Relaxed structures from a DFT study of SiH3 adsorbed on Si-terminated PtSi(011) (axes b < a < c) precovered with 3.8 CH2CHCH2 per nm²

They can include metastable forms and reference structures, such as a clean host or a free molecule. Learned potentials proposed many of the starting structures, and made any amorphous part.

A slab (C18H33Pt48Si49), relaxed in rev-vdW-DF2 with the first 48 atoms held:
148
Lattice="13.2958 0 0 -5.9615 11.8844 0 0 0 25" pbc="T T F"
Si 6.135 1.099 6
Si 12.101 1.52 6
Si 1.321 4.07 6
Si 7.286 4.491 6
Si -3.494 7.041 6
Si 2.472 7.462 6
Si 4.988 10.012 6
Si -2.342 10.433 6
Pt 3.877 0.831 6.859
Pt 8.06 2.352 6.859
Pt -0.938 3.802 6.859
Pt 3.245 5.323 6.859
Pt 7.544 6.773 6.859
Pt -1.569 8.294 6.859
Pt 2.729 9.744 6.859
Pt 6.912 11.265 6.859
Pt 10.164 0.376 7.21
Pt 1.167 1.826 7.21
Pt 5.35 3.347 7.21
Pt 9.648 4.797 7.21
Pt 0.535 6.318 7.21
Pt 4.834 7.768 7.21
Pt -4.279 9.289 7.21
Pt 0.019 10.739 7.21
Si 7.906 0.108 8.069
Si 10.422 2.658 8.069
Si 3.091 3.079 8.069
Si 5.607 5.629 8.069
Si -1.723 6.051 8.069
Si 0.793 8.601 8.069
Si 6.758 9.022 8.069
Si -4.021 11.572 8.069
Si 4.608 0.151 9.099
Si 7.124 2.701 9.099
Si -0.206 3.122 9.099
Si 2.31 5.672 9.099
Si 8.275 6.093 9.099
Si -2.505 8.643 9.099
Si 3.461 9.065 9.099
Si 5.977 11.615 9.099
Pt 0.567 0.984 9.958
Pt 4.866 2.433 9.958
Pt 9.049 3.955 9.958
Pt 0.051 5.405 9.958
Pt 4.234 6.926 9.958
Pt 8.533 8.376 9.958
Pt -0.58 9.897 9.958
Pt 3.719 11.347 9.958
Pt 6.935 0.464 10.254
Pt 11.176 1.962 10.254
Pt 2.124 3.44 10.266
Pt 6.366 4.928 10.261
Pt -2.695 6.415 10.268
Pt 1.551 7.894 10.261
Pt 5.793 9.381 10.263
Pt -3.261 10.869 10.259
Si 2.854 1.294 11.085
Si 8.919 1.653 11.091
Si -1.965 4.27 11.072
Si 4.122 4.613 11.086
Si 6.52 7.234 11.081
Si -0.692 7.583 11.08
Si 1.713 10.199 11.089
Si 7.794 10.552 11.077
Si -0.418 1.171 12.287
Si 5.495 1.62 12.301
Si 8.036 4.143 12.298
Si 0.704 4.6 12.284
Si 3.228 7.14 12.306
Si 9.171 7.549 12.298
Si -1.605 10.078 12.3
Si 4.38 10.514 12.274
Pt 10.53 0.947 12.996
Pt 5.688 3.939 13.039
Pt 5.219 8.328 13.042
Pt -3.936 9.86 13.04
Pt 0.374 11.277 13.008
Pt 1.534 2.394 13.057
Pt -1.22 3.362 13.138
Pt 10.02 5.336 13.064
Pt 0.885 6.901 13.061
Pt 3.552 0.381 13.166
Pt 7.791 1.851 13.216
Pt 3 4.854 13.17
Pt 7.233 6.327 13.161
Pt -1.818 7.787 13.162
Pt 2.428 9.321 13.199
Pt 6.684 10.772 13.166
Si 1.287 0.145 14.125
Si 3.795 2.698 14.104
Si 9.818 3.082 14.072
Si -1.01 5.661 14.123
Si 4.959 6.096 14.127
Si 7.47 8.625 14.127
Si 0.134 9.053 14.118
Si 2.692 11.614 14.083
C 8.057 1.741 15.541
H 7.023 1.921 15.843
C 9.002 2.901 15.791
H 9.349 6.809 15.811
H 2.641 7.338 15.846
C 8.555 0.345 15.881
H 0.845 3.914 15.945
C 1.037 0.32 16.016
H 8.437 3.83 15.972
C -0.841 5.335 16.005
C 4.586 6.335 15.992
C 7.893 8.459 15.992
C -0.088 9.118 16.02
H -1.639 4.594 16.203
H -2.142 8.338 16.191
H 8.608 9.284 16.162
H 1.551 1.243 16.325
H 4.158 5.375 16.327
C 3.643 7.452 16.275
H 0.431 8.193 16.34
H 6.374 11.298 16.283
H 9.519 0.325 16.408
Si 4.353 2.381 16.374
C 8.506 7.165 16.417
H 0.497 9.968 16.409
H -4.349 11.358 16.435
C 12.927 0.31 16.512
C 0.48 4.811 16.46
H -1.11 6.258 16.547
H 5.557 6.47 16.498
H 1.847 11.66 16.457
H 4.905 1.012 16.609
H 9.713 2.735 16.618
H 6.984 8.683 16.575
C -1.48 9.133 16.555
H 5.385 3.377 16.806
C 3.926 8.556 16.976
H 3.177 9.336 17.129
C 12.36 1.308 17.199
H 3.158 2.558 17.262
H -0.387 2.221 17.445
C 1.22 5.36 17.429
H 4.907 8.72 17.43
C -1.958 10.018 17.435
C 8.109 6.434 17.465
H 11.331 1.236 17.555
H 2.176 4.929 17.73
H 8.614 5.505 17.734
H -2.98 9.946 17.814
H -1.343 10.832 17.825
H 0.893 6.256 17.965
H 7.278 6.746 18.104

A slab (C18H33Pt48Si49), relaxed in rev-vdW-DF2 with the first 48 atoms held:
148
Lattice="13.2958 0 0 -5.9615 11.8844 0 0 0 25" pbc="T T F"
Si 6.135 1.099 6
Si 12.101 1.52 6
Si 1.321 4.07 6
Si 7.286 4.491 6
Si -3.494 7.041 6
Si 2.472 7.462 6
Si 4.988 10.012 6
Si -2.342 10.433 6
Pt 3.877 0.831 6.859
Pt 8.06 2.352 6.859
Pt -0.938 3.802 6.859
Pt 3.245 5.323 6.859
Pt 7.544 6.773 6.859
Pt -1.569 8.294 6.859
Pt 2.729 9.744 6.859
Pt 6.912 11.265 6.859
Pt 10.164 0.376 7.21
Pt 1.167 1.826 7.21
Pt 5.35 3.347 7.21
Pt 9.648 4.797 7.21
Pt 0.535 6.318 7.21
Pt 4.834 7.768 7.21
Pt -4.279 9.289 7.21
Pt 0.019 10.739 7.21
Si 7.906 0.108 8.069
Si 10.422 2.658 8.069
Si 3.091 3.079 8.069
Si 5.607 5.629 8.069
Si -1.723 6.051 8.069
Si 0.793 8.601 8.069
Si 6.758 9.022 8.069
Si -4.021 11.572 8.069
Si 4.608 0.151 9.099
Si 7.124 2.701 9.099
Si -0.206 3.122 9.099
Si 2.31 5.672 9.099
Si 8.275 6.093 9.099
Si -2.505 8.643 9.099
Si 3.461 9.065 9.099
Si 5.977 11.615 9.099
Pt 0.567 0.984 9.958
Pt 4.866 2.433 9.958
Pt 9.049 3.955 9.958
Pt 0.051 5.405 9.958
Pt 4.234 6.926 9.958
Pt 8.533 8.376 9.958
Pt -0.58 9.897 9.958
Pt 3.719 11.347 9.958
Pt 1.55 7.896 10.25
Pt 6.936 0.464 10.252
Pt 11.176 1.964 10.258
Pt 2.123 3.442 10.267
Pt 6.367 4.928 10.262
Pt -2.695 6.412 10.278
Pt 5.793 9.381 10.263
Pt -3.261 10.87 10.258
Si 2.852 1.296 11.086
Si 8.919 1.654 11.092
Si -1.971 4.27 11.083
Si 4.125 4.612 11.084
Si 6.522 7.234 11.081
Si -0.695 7.586 11.079
Si 1.716 10.198 11.087
Si 7.794 10.552 11.077
Si -0.422 1.178 12.289
Si 5.492 1.622 12.299
Si 8.047 4.145 12.307
Si 0.703 4.601 12.277
Si 3.232 7.139 12.3
Si 9.174 7.542 12.304
Si -1.613 10.076 12.299
Si 4.382 10.52 12.274
Pt 10.528 0.953 13.008
Pt 5.692 3.937 13.04
Pt 0.893 6.921 13.024
Pt 5.218 8.329 13.039
Pt -3.941 9.86 13.035
Pt 0.371 11.277 12.992
Pt 1.53 2.395 13.063
Pt 10.024 5.334 13.107
Pt 3.55 0.382 13.167
Pt 7.788 1.849 13.213
Pt -1.225 3.366 13.15
Pt 2.997 4.849 13.164
Pt 7.231 6.326 13.163
Pt -1.817 7.784 13.17
Pt 2.431 9.326 13.2
Pt 6.682 10.775 13.164
Si 1.285 0.147 14.127
Si 3.793 2.701 14.108
Si 9.812 3.081 14.102
Si -0.973 5.666 14.114
Si 4.946 6.094 14.118
Si 7.465 8.624 14.125
Si 0.126 9.06 14.108
Si 2.689 11.613 14.078
C 8.022 1.718 15.536
H 6.984 1.884 15.832
C 8.959 2.877 15.803
H 0.544 4.845 15.823
C 8.539 0.328 15.877
C -0.416 5.384 15.928
H 9.194 6.704 15.919
C 1.051 0.269 16.023
H 8.399 3.81 15.984
C 4.579 6.34 15.985
H 2.471 6.958 16.044
C 7.883 8.482 15.992
C -0.116 9.216 16.007
H -4.615 9.235 16.116
H 6.369 11.258 16.184
C 3.485 7.305 16.275
H -1.973 8.046 16.27
H 0.264 10.204 16.313
H 9.505 0.329 16.403
H 1.55 1.189 16.366
Si 4.296 2.396 16.392
H 4.339 5.338 16.379
H -0.206 6.369 16.375
H 5.534 6.656 16.432
H 0.588 8.46 16.407
H -4.312 11.302 16.401
C 12.95 0.205 16.545
H -1.505 3.557 16.459
C 8.366 7.156 16.479
H 1.846 11.63 16.456
H 9.654 2.702 16.64
H 7.01 8.828 16.572
C -1.482 8.983 16.561
H 4.724 0.992 16.684
C -1.381 4.607 16.75
C 3.66 8.549 16.738
H 5.405 3.308 16.82
H 2.815 9.216 16.917
H 4.655 8.946 16.956
H 3.103 2.706 17.245
C 12.423 1.083 17.404
C -2.122 9.815 17.389
C 7.872 6.509 17.541
H -1.679 10.762 17.705
H 11.4 0.981 17.77
H -0.293 1.927 17.788
C -2.083 5.091 17.78
H -3.103 9.565 17.797
H 8.277 5.547 17.857
H -1.987 6.13 18.105
H 7.055 6.923 18.138
H 10.521 4.462 18.342

A slab (C18H33Pt48Si49), relaxed in rev-vdW-DF2 with the first 48 atoms held:
148
Lattice="13.2958 0 0 -5.9615 11.8844 0 0 0 25" pbc="T T F"
Si 6.135 1.099 6
Si 12.101 1.52 6
Si 1.321 4.07 6
Si 7.286 4.491 6
Si -3.494 7.041 6
Si 2.472 7.462 6
Si 4.988 10.012 6
Si -2.342 10.433 6
Pt 3.877 0.831 6.859
Pt 8.06 2.352 6.859
Pt -0.938 3.802 6.859
Pt 3.245 5.323 6.859
Pt 7.544 6.773 6.859
Pt -1.569 8.294 6.859
Pt 2.729 9.744 6.859
Pt 6.912 11.265 6.859
Pt 10.164 0.376 7.21
Pt 1.167 1.826 7.21
Pt 5.35 3.347 7.21
Pt 9.648 4.797 7.21
Pt 0.535 6.318 7.21
Pt 4.834 7.768 7.21
Pt -4.279 9.289 7.21
Pt 0.019 10.739 7.21
Si 7.906 0.108 8.069
Si 10.422 2.658 8.069
Si 3.091 3.079 8.069
Si 5.607 5.629 8.069
Si -1.723 6.051 8.069
Si 0.793 8.601 8.069
Si 6.758 9.022 8.069
Si -4.021 11.572 8.069
Si 4.608 0.151 9.099
Si 7.124 2.701 9.099
Si -0.206 3.122 9.099
Si 2.31 5.672 9.099
Si 8.275 6.093 9.099
Si -2.505 8.643 9.099
Si 3.461 9.065 9.099
Si 5.977 11.615 9.099
Pt 0.567 0.984 9.958
Pt 4.866 2.433 9.958
Pt 9.049 3.955 9.958
Pt 0.051 5.405 9.958
Pt 4.234 6.926 9.958
Pt 8.533 8.376 9.958
Pt -0.58 9.897 9.958
Pt 3.719 11.347 9.958
Pt 1.551 7.896 10.249
Pt 6.936 0.464 10.252
Pt 11.176 1.963 10.257
Pt 2.123 3.442 10.268
Pt 6.368 4.928 10.261
Pt -2.695 6.412 10.278
Pt 5.793 9.38 10.263
Pt -3.261 10.87 10.258
Si 2.853 1.296 11.086
Si 8.919 1.654 11.092
Si -1.971 4.27 11.082
Si 4.125 4.612 11.085
Si 6.522 7.233 11.081
Si -0.694 7.586 11.079
Si 1.716 10.198 11.086
Si 7.795 10.551 11.077
Si -0.42 1.176 12.289
Si 5.493 1.62 12.299
Si 8.048 4.144 12.307
Si 0.705 4.6 12.276
Si 3.234 7.137 12.3
Si 9.176 7.541 12.304
Si -1.612 10.075 12.3
Si 4.383 10.518 12.274
Pt 10.53 0.952 13.006
Pt 5.693 3.936 13.04
Pt 0.895 6.92 13.023
Pt 5.22 8.327 13.04
Pt -3.939 9.858 13.037
Pt 0.372 11.276 12.992
Pt 1.532 2.394 13.064
Pt -1.223 3.364 13.148
Pt 10.027 5.332 13.107
Pt 3.551 0.381 13.166
Pt 7.79 1.848 13.214
Pt 2.999 4.848 13.166
Pt 7.233 6.324 13.162
Pt -1.815 7.783 13.171
Pt 2.433 9.325 13.199
Pt 6.684 10.774 13.164
Si 1.287 0.146 14.128
Si 3.795 2.699 14.108
Si 9.815 3.079 14.101
Si -0.97 5.663 14.113
Si 4.949 6.092 14.119
Si 7.467 8.622 14.125
Si 0.128 9.058 14.109
Si 2.691 11.611 14.077
C 8.028 1.715 15.538
H 6.991 1.883 15.835
C 8.968 2.871 15.804
H 0.573 4.867 15.807
C 8.543 0.324 15.877
C -0.401 5.377 15.923
H 9.246 6.738 15.895
C 1.055 0.267 16.025
H 8.411 3.804 15.99
C 4.59 6.334 15.988
H 2.484 6.96 16.04
C 7.879 8.473 15.993
C -0.109 9.213 16.008
H 8.648 9.252 16.136
H 6.402 11.194 16.185
C 3.498 7.301 16.282
H -1.958 8.031 16.28
H 0.267 10.202 16.313
H 9.51 0.322 16.401
H 1.525 1.204 16.364
Si 4.301 2.386 16.39
H -1.437 3.514 16.437
H 4.349 5.332 16.379
H -0.217 6.362 16.381
H 5.546 6.647 16.434
H 0.599 8.46 16.406
H -4.277 11.321 16.402
C 8.405 7.157 16.463
H 1.849 11.625 16.455
C 12.959 0.156 16.551
H 9.668 2.692 16.636
H 6.99 8.777 16.572
C -1.474 8.973 16.564
H 4.737 0.983 16.675
C -1.338 4.562 16.742
H 5.405 3.302 16.822
C 3.673 8.537 16.764
H 2.83 9.205 16.945
H 4.668 8.928 16.996
H 3.107 2.686 17.246
C 12.41 1.008 17.423
C -2.12 9.806 17.387
C 7.933 6.479 17.515
H -1.683 10.758 17.699
H 11.392 0.869 17.792
H -0.331 1.865 17.814
C -2.04 5.014 17.787
H 8.371 5.527 17.818
H -3.099 9.55 17.797
H -1.966 6.051 18.125
H 7.103 6.857 18.119
H 10.588 4.359 18.348

A slab (C18H33Pt48Si49), relaxed in rev-vdW-DF2 with the first 48 atoms held:
148
Lattice="13.2958 0 0 -5.9615 11.8844 0 0 0 25" pbc="T T F"
Si 6.135 1.099 6
Si 12.101 1.52 6
Si 1.321 4.07 6
Si 7.286 4.491 6
Si -3.494 7.041 6
Si 2.472 7.462 6
Si 4.988 10.012 6
Si -2.342 10.433 6
Pt 3.877 0.831 6.859
Pt 8.06 2.352 6.859
Pt -0.938 3.802 6.859
Pt 3.245 5.323 6.859
Pt 7.544 6.773 6.859
Pt -1.569 8.294 6.859
Pt 2.729 9.744 6.859
Pt 6.912 11.265 6.859
Pt 10.164 0.376 7.21
Pt 1.167 1.826 7.21
Pt 5.35 3.347 7.21
Pt 9.648 4.797 7.21
Pt 0.535 6.318 7.21
Pt 4.834 7.768 7.21
Pt -4.279 9.289 7.21
Pt 0.019 10.739 7.21
Si 7.906 0.108 8.069
Si 10.422 2.658 8.069
Si 3.091 3.079 8.069
Si 5.607 5.629 8.069
Si -1.723 6.051 8.069
Si 0.793 8.601 8.069
Si 6.758 9.022 8.069
Si -4.021 11.572 8.069
Si 4.608 0.151 9.099
Si 7.124 2.701 9.099
Si -0.206 3.122 9.099
Si 2.31 5.672 9.099
Si 8.275 6.093 9.099
Si -2.505 8.643 9.099
Si 3.461 9.065 9.099
Si 5.977 11.615 9.099
Pt 0.567 0.984 9.958
Pt 4.866 2.433 9.958
Pt 9.049 3.955 9.958
Pt 0.051 5.405 9.958
Pt 4.234 6.926 9.958
Pt 8.533 8.376 9.958
Pt -0.58 9.897 9.958
Pt 3.719 11.347 9.958
Pt 11.176 1.951 10.242
Pt 6.364 4.925 10.248
Pt -2.69 6.406 10.246
Pt 5.788 9.379 10.249
Pt -3.269 10.865 10.246
Pt 6.939 0.467 10.277
Pt 1.55 7.905 10.265
Pt 2.116 3.422 10.366
Si 2.872 1.275 11.051
Si 8.94 1.642 11.081
Si -1.946 4.25 11.07
Si 4.13 4.605 11.085
Si 6.534 7.229 11.075
Si -0.704 7.598 11.078
Si 1.709 10.211 11.088
Si 7.766 10.579 11.099
Si -0.398 1.192 12.342
Si 5.526 1.605 12.28
Si 8.035 4.135 12.296
Si 0.722 4.59 12.252
Si 3.232 7.121 12.291
Si 9.186 7.543 12.263
Si -1.556 10.099 12.287
Si 4.377 10.55 12.296
Pt 10.537 0.987 13.027
Pt 5.703 3.936 13.019
Pt 10.028 5.332 12.968
Pt 0.906 6.9 13.022
Pt 5.211 8.32 12.99
Pt -3.917 9.868 12.976
Pt 3.567 0.399 13.124
Pt 0.409 11.292 13.098
Pt 7.82 1.853 13.169
Pt -1.212 3.399 13.187
Pt 3.016 4.837 13.172
Pt 7.249 6.328 13.176
Pt -1.838 7.805 13.185
Pt 2.447 9.312 13.163
Pt 6.658 10.771 13.239
Pt 1.512 2.434 13.418
Si 3.891 2.655 14.133
Si 9.777 3.124 14.101
Si -0.989 5.712 14.09
Si 4.974 6.093 14.101
Si 7.515 8.617 14.053
Si 0.182 9.034 14.096
Si 2.694 11.627 14.118
Si 1.351 0.058 14.161
C -1.691 7.728 15.503
Si 0.868 3.132 15.617
C 6.919 10.53 15.598
H 5.087 0.29 15.831
H 7.416 4.201 15.822
H -2.735 7.937 15.765
C -0.714 8.857 15.785
H 1.024 4.599 15.852
C -1.226 6.331 15.875
C 7.375 9.114 15.878
H 5.885 10.742 15.881
C -5.379 11.623 15.89
C 4.468 2.389 15.955
H 5.51 2.755 15.954
C 9.422 3.313 15.977
C 4.657 6.196 15.989
H 2.485 6.566 15.973
H -1.251 9.804 15.957
H 3.52 10.325 16.019
C 3.112 11.352 15.973
H -0.525 2.774 16.052
H 0.064 0.65 16.224
H 9.877 0.167 16.261
H 9.075 2.312 16.287
C 8.389 4.333 16.314
H 4.592 5.141 16.308
C 4.44 0.966 16.404
H -2.023 5.747 16.357
C 3.428 6.939 16.392
H 6.589 8.514 16.36
H 10.38 3.515 16.488
H -0.32 6.31 16.499
H 5.557 6.624 16.46
H 8.305 9.05 16.463
H 1.741 2.463 16.631
H 3.879 3.034 16.626
H -0.044 8.658 16.64
H 1.063 10.851 16.605
H -4.62 11.351 16.642
C 1.916 11.496 16.85
C 8.558 5.376 17.134
C 3.406 8.009 17.195
H 7.748 6.082 17.328
C 3.731 0.48 17.429
H 2.471 8.508 17.456
H 4.32 8.417 17.636
H 9.502 5.557 17.654
H -2.174 11.309 17.706
C 7.756 0.469 17.869
H 3.081 1.116 18.036
H 8.574 1.13 18.165
H 6.831 0.536 18.444

A slab (C18H33Pt48Si49), relaxed in rev-vdW-DF2 with the first 48 atoms held:
148
Lattice="13.2958 0 0 -5.9615 11.8844 0 0 0 25" pbc="T T F"
Si 6.135 1.099 6
Si 12.101 1.52 6
Si 1.321 4.07 6
Si 7.286 4.491 6
Si -3.494 7.041 6
Si 2.472 7.462 6
Si 4.988 10.012 6
Si -2.342 10.433 6
Pt 3.877 0.831 6.859
Pt 8.06 2.352 6.859
Pt -0.938 3.802 6.859
Pt 3.245 5.323 6.859
Pt 7.544 6.773 6.859
Pt -1.569 8.294 6.859
Pt 2.729 9.744 6.859
Pt 6.912 11.265 6.859
Pt 10.164 0.376 7.21
Pt 1.167 1.826 7.21
Pt 5.35 3.347 7.21
Pt 9.648 4.797 7.21
Pt 0.535 6.318 7.21
Pt 4.834 7.768 7.21
Pt -4.279 9.289 7.21
Pt 0.019 10.739 7.21
Si 7.906 0.108 8.069
Si 10.422 2.658 8.069
Si 3.091 3.079 8.069
Si 5.607 5.629 8.069
Si -1.723 6.051 8.069
Si 0.793 8.601 8.069
Si 6.758 9.022 8.069
Si -4.021 11.572 8.069
Si 4.608 0.151 9.099
Si 7.124 2.701 9.099
Si -0.206 3.122 9.099
Si 2.31 5.672 9.099
Si 8.275 6.093 9.099
Si -2.505 8.643 9.099
Si 3.461 9.065 9.099
Si 5.977 11.615 9.099
Pt 0.567 0.984 9.958
Pt 4.866 2.433 9.958
Pt 9.049 3.955 9.958
Pt 0.051 5.405 9.958
Pt 4.234 6.926 9.958
Pt 8.533 8.376 9.958
Pt -0.58 9.897 9.958
Pt 3.719 11.347 9.958
Pt 6.935 0.464 10.252
Pt 11.174 1.961 10.253
Pt 2.125 3.442 10.268
Pt 6.368 4.929 10.261
Pt -2.695 6.414 10.278
Pt 1.551 7.897 10.25
Pt 5.793 9.381 10.263
Pt -3.261 10.87 10.26
Si 2.854 1.295 11.089
Si 8.916 1.656 11.091
Si -1.97 4.27 11.074
Si 4.125 4.613 11.084
Si 6.523 7.234 11.082
Si -0.694 7.587 11.079
Si 1.716 10.198 11.09
Si 7.795 10.551 11.079
Si -0.418 1.176 12.286
Si 5.494 1.623 12.303
Si 8.045 4.149 12.306
Si 0.706 4.602 12.276
Si 3.233 7.14 12.299
Si 9.175 7.547 12.304
Si -1.61 10.081 12.3
Si 4.382 10.517 12.273
Pt 10.53 0.95 12.999
Pt 5.693 3.941 13.039
Pt 0.894 6.918 13.027
Pt 5.22 8.329 13.037
Pt -3.939 9.862 13.045
Pt 0.374 11.281 12.999
Pt 1.534 2.396 13.06
Pt -1.224 3.365 13.135
Pt 10.026 5.337 13.101
Pt 3.552 0.384 13.173
Pt 7.793 1.855 13.219
Pt 2.998 4.851 13.164
Pt 7.234 6.329 13.164
Pt -1.816 7.788 13.169
Pt 2.433 9.326 13.204
Pt 6.682 10.775 13.165
Si 1.285 0.151 14.128
Si 3.792 2.706 14.109
Si 9.817 3.079 14.083
Si -0.975 5.672 14.114
Si 4.946 6.098 14.117
Si 7.466 8.627 14.131
Si 0.13 9.061 14.11
Si 2.692 11.617 14.082
C 8.049 1.732 15.544
H 7.017 1.921 15.846
C 9.008 2.877 15.805
C 8.537 0.333 15.883
H -0.102 4.271 15.908
C -0.489 5.306 15.935
H 9.184 6.676 15.882
C 0.942 0.289 16.006
H 12.045 0.516 15.973
H 8.456 3.81 16.008
C 4.573 6.362 15.98
H 2.457 6.947 16.03
C 7.885 8.451 16
C -0.143 9.161 16.003
H -2.245 8.515 16.11
H -4.598 9.186 16.14
H 0.352 5.963 16.211
C 3.465 7.312 16.26
H 9.487 0.308 16.438
C -0.336 0.956 16.389
Si 4.36 2.395 16.372
H 4.35 5.362 16.387
H 5.523 6.699 16.423
H 0.297 8.21 16.361
H 0.48 9.978 16.401
H -5.018 11.128 16.358
H 1.814 11.647 16.438
H 1.806 0.792 16.47
C 8.356 7.11 16.455
C -1.551 9.277 16.483
H 4.966 1.047 16.593
H 9.718 2.683 16.627
H 7.018 8.798 16.589
H 10.783 4.839 16.68
C 3.615 8.562 16.713
H 5.36 3.417 16.816
C -1.62 5.437 16.897
H 4.602 8.982 16.926
H 2.756 9.211 16.889
C -0.424 2.028 17.183
H 3.16 2.519 17.261
C -1.994 10.208 17.333
H 11.91 2.473 17.444
C 7.865 6.436 17.501
H 0.465 2.5 17.61
H -3.033 10.226 17.669
H -1.333 10.976 17.738
H 8.269 5.464 17.793
C -1.623 6.232 17.972
H 7.052 6.832 18.115
H -0.759 6.849 18.23
H -2.493 6.304 18.625
